## LuOI (space group No. 129)
optB86b-vdW results
total magnetic moment per atom: 0.00 Bohr magnetons per atom